First-principles data

* gaseous ZrClBr, name: bromochlorozirconium: ωB97M-V//ωB97X-D3(BJ) (remark: a ground state's spin is unsure) anion relaxation energy (E_relaxed − E_neutral geometry) -0.14 eV
* amorphous In-Ga-Zn oxide (In:Ga:Zn = 2:2:1), In atom (bonded to 6 O; to 5 O without the defect; 2.57 Å from the defect) at interstitial H (charge -1; as a hydroxyl; nearest metals Ga at 2.4 Å, In at 2.6 Å, In at 2.7 Å, In at 3.2 Å and In at 3.2 Å): HSE06 on r2SCAN geometries (remark: such values missed their lab check, which had only other elements; a learned potential made the glass; metals trap two of the electrons, and in HSE06 such forms are almost never as stable as charge +1; includes a lasting rearrangement of the glass) ¹¹⁵In quadrupole coupling C_Q (eQV_zz/h) 261 MHz
* beta-Si3N4 (space group P63/m), C on Si's site next to O on N's site, charge 0, spin 1/2, on the N site with 3 Si at a mean 1.73 Å, about Cs symmetry: hybrid DFT (HSE06) N↑ − N↓ summed over all C atoms 0.64 electrons, N↑ − N↓ summed over all N atoms 0.24 electrons, N↑ − N↓ summed over all O atoms 0.00 electrons, N↑ − N↓ summed over all Si atoms 0.11 electrons
* adsorbed HfCl₄ on amorphous HfO₂ at an OH coverage of 6.7 groups per nm², molecular adsorption, coverage 0.84 nm⁻²: RPA@PBEsol//r2SCAN+rVV10 (remark: not checked against measurements; one small patch, and a learned potential made the glass) E_ad (negative values indicate attraction to the surface) -2.64 eV
* surface reaction Rh(C₂H₅)(CO)₂_ads → Rh(CO)₂_ads + C₂H₅_ads over Rh(111): harmonic transition-state theory on RPBE//rev-vdW-DF2 log10(k_1/s⁻¹), forward step, T = 200 °C 5.7, log10(k_1/s⁻¹), forward step, T = 300 °C 6.9, log10(k_1/s⁻¹), forward step, T = 400 °C 7.7, log10 of the site-normalized backward rate constant in s⁻¹ at unit coverages, 300 °C 7.7
* rs-AlN with 25 cation% Ca and 25 cation% Hf, unstressed, disorder represented by a single Al₂₄Ca₁₂Hf₁₂N₄₈ quasirandom cell: DFT (PBEsol) (remark: not checked against measurements) lattice parameter a 4.430 Å
* titanium monocarbide (TiC) (space group Fm-3m), vacancy-assisted copper migration, occupying the C lattice site, associated with a missing C atom: PBEsol on r2SCAN geometries (remark: the same calculation in r2SCAN missed its lab check) E_a for diffusion at constant c_v 2.55 eV
* aqueous cleavage of the B-N bond of B(NH2)(OH)-NHB(NH2)2 (a cluster model of boron nitride) by acid hydrolysis with H3O⁺, 3 added explicit waters, c(etchant) = 1 mol/L, along the associative path: B3LYP-D4/C-PCM (remark: this method missed its lab check; probably overstates the barrier, as another protonated group would leave first) free energy rise between the two structures that determine the ωB97M-V barrier (25 °C) 43.4 kJ/mol
* TiO₂ (rutile), (100) film at +0.5% biaxial strain, space group Pnnm, the ideal rutile cell's axes: PBEsol on r2SCAN+rVV10 geometries (remark: not checked against measurements) mean Born effective charge Z*_aa of Ti 6.26 e, average Born effective charge of Ti along the b axis 6.36 e, mean titanium Born dynamical charge along c 7.66 e, mean Born effective charge Z*_aa of O -3.13 e, average Born effective charge of O along the b axis -3.18 e, mean oxygen Born dynamical charge along c -3.83 e
* amorphous InGaZnO_x (In/Ga/Zn molar ratio 2/1/2), In atom (bonded to 5 O; 2.78 Å from the defect) at interstitial H (charge +1; as a hydroxyl; nearest metals In at 2.5 Å, Zn at 2.7 Å, In at 2.8 Å, Ga at 2.9 Å and In at 3.1 Å): DFT (r2SCAN) (remark: not checked against measurements; a learned potential made the glass; without the cell's charged background, about 0.2 eV higher per unit of positive charge; with the core hole its sign may differ) ΔE_B(In 1s, initial state) with respect to the pristine-film In average 0.11 eV, initial-state In 1s core-level binding energy shift relative to the same atom in the defect-free structure 0.04 eV
* amorphous InGaZnO_x (In/Ga/Zn molar ratio 1/3/2), O atom (bonded to 1 In, 1 Ga and 1 Zn; 3.62 Å from the defect) at an O vacancy holding one H (charge -1; as H on metal; the missing O was bonded to 3 Ga and 1 Zn; nearest metals Ga at 2.0 Å, Ga at 2.2 Å, Ga at 2.4 Å, Zn at 2.4 Å and Ga at 3.0 Å): DFT (r2SCAN) (remark: such values missed their lab check; a learned potential made the glass; it may ionize in a larger cell; metals trap two of the electrons, and in HSE06 such forms are almost never as stable as charge +1; includes a lasting rearrangement of the glass) electric quadrupole coupling constant C_Q of the O-17 nucleus 5.04 MHz, η_Q 0.61
* the reaction Al(CH3)F2* → AlF2* + CH3* on Mo(110): harmonic transition-state theory on rev-vdW-DF2 (remark: this method missed its lab check on barriers; no saddle, as the path falls straight to the products) log10(k_1/s⁻¹), forward step, T = 200 °C 11.8, log10(k_1/s⁻¹), forward step, T = 300 °C 11.8, log10(k_1/s⁻¹), forward step, T = 400 °C 11.7, log10 of the site-normalized backward rate constant in s⁻¹ at unit coverages, 300 °C 9.1, log10 γ at 300 °C, γ = reaction probability per gas-surface collision 0.0
* amorphous InGaZnO_x (In/Ga/Zn molar ratio 1/2/1), Zn atom (bonded to 4 O at 1.93 to 2.00 Å), pristine structure from quench run 4: LAK on r2SCAN geometries (remark: such values missed their lab check; a learned potential made the glass) C_Q (e²qQ/h) of ⁶⁷Zn 28.2 MHz
* TiO₂ (rutile), (001) film strained by 25% of its lattice mismatch with MoO₂, I212121 phase: DFT (LDA) (remark: not checked against measurements; its symmetry isn't settled) ΔE_strain relative to the unstrained structure 15.5 meV per formula unit, avg. in-plane stress (tensile +, compressive −) 5.3 GPa, biaxial strain ε (ε > 0 for tension) 1.44 %
* AlMe2(OiPr) adsorbed on Ru(0001), with a full layer of H in fcc hollows, coverage 0.99 per nm², reacted: split into AlC4H10O (on Ru) and CH4 (with H from the surface, unbound), 1 Al-C bond opened: vdW-DF2 (remark: not checked against measurements; counts from the monomer, though the vapour can be largely dimers; other products may be lower) reactive adsorption energy from the gas (negative if exothermic) -1.50 eV
* interstitial O in amorphous InGaZnO4 of low density (4.75 g/cm³), at a site where it rests at charge 0 as a peroxide ion, with O bonded to Zn at 1.96 Å, Ga at 2.13 Å, and O bonded to Zn at 2.02 Å, In at 2.16 Å, Fermi level at the conduction band minimum, against ½O2: HISS (remark: a learned potential made the glass; not checked against measurements, and a related check on crystals missed; one site in one model) E_f (q = 0) 0.84 eV, E_f (q = -2) -1.67 eV
* lone NH₃ molecule on substrate-free graphene with a C6 ring vacancy whose 6 perimeter carbon sites are occupied by oxygen: RPBE-D3(0) on r2SCAN+rVV10 geometries (remark: r2SCAN+rVV10 missed its lab check on the few such cases measured) physisorption energy (negative if bound) -0.209 eV
* SrRuO₃/t-BaTiO₃ (P4mm)/SrRuO₃ (001) junction with SrO-terminated electrodes at zero bias (short circuit), 17 cation planes thick, ending in TiO2, cubic perovskite SrRuO3 strained to fit the film, abrupt single-domain model, with Zr in place of all the outermost cations at its top interface, polarized away from the top interface: LDA on r2SCAN+rVV10 geometries (remark: the same calculation in HSE06 missed its lab check; a band edge is near the Fermi level in r2SCAN+rVV10, so carriers may spill into the film) n-type Schottky barrier with polarisation pointing away from the interface 0.58 eV, n-type SBH (polarization into the interface) 0.05 eV, hole Schottky barrier height with polarization pointing away from the interface 1.19 eV, Φ_p (P pointing toward the interface) 1.72 eV
* stack of two identically oriented 1H-WS₂ monolayers with no lateral offset, ε_xx = ε_yy = +2%, atomic planes listed from the bottom, A/B/C for anions and a/b/c for cations: optB86b-vdW (remark: not checked against measurements; sensitive to the choice of valence shells) relative energy with respect to AbA BcB stacking 70.99 meV per unit cell, vertical distance between the nearest atomic planes of adjacent layers 3.654 Å
* gaseous Zr(OMe)3(SMe), name: (methanethiolato)trimethoxozirconium: r2SCAN-D4//ωB97X-D3(BJ) (remark: not checked against measurements; the ion is at best metastable; a dipole-bound anion wouldn't show in this basis) adiabatic electron affinity E_ea -0.01 eV
* single Rh adatom on clean NiSi(010) (Pnma setting with b as the shortest axis): transition-state theory on rev-vdW-DF2 with r2SCAN+rVV10's prefactor (remark: the same calculation in r2SCAN+rVV10 missed its lab check on barriers; the thin slab distorts; the surface is metastable, as it has a lower form) rate constant k_hop(25 °C) per path, second easiest direction 8.3e-35 s⁻¹, rate constant k_hop(100 °C) per path, second easiest direction 2.2e-25 s⁻¹, rate constant k_hop(250 °C) per path, second easiest direction 1.3e-14 s⁻¹, rate constant k_hop(400 °C) per path, second easiest direction 1.2e-08 s⁻¹
* gas-phase reaction SnH3(OEt) → SnH2 + EtOH: transition-state theory on PBE0-D3(BJ) (remark: not checked against measurements) log10 k_uni (s⁻¹) in the high-pressure limit at 200 °C -7.1, log10 k_uni (s⁻¹) in the high-pressure limit at 300 °C -3.5, log10 k_uni (s⁻¹) in the high-pressure limit at 400 °C -0.9
* polar orthorhombic (Pca21) ZrO2 with Gd on 6.25% of the cation sites, Si on 3.12% of the cation sites and compensating vacancies on 1.56% of the O sites, stress-free, one quasi-random Zr29Gd2SiO63 cell: r2SCAN+rVV10 mean Bader charge on Gd atoms 2.21 e, mean Bader charge on Zr atoms 2.69 e, mean Bader charge on Si atoms 3.30 e, mean Bader charge on O atoms -1.36 e
* otherwise clean silicon (001)-2×1 surface with one arsenic atom just beneath the site, reaction H* + H* → H2(g) (recombinative desorption) at neighbouring atoms of two dimers in one row (Si-H and Si-H), surface cell area 2.36 nm²: r2SCAN+rVV10 (remark: not checked against measurements; a bare dimer is flat rather than buckled in some state) energy change of reaction, final state = separated products 2.04 eV, energy change of reaction up to the adsorbed products 2.23 eV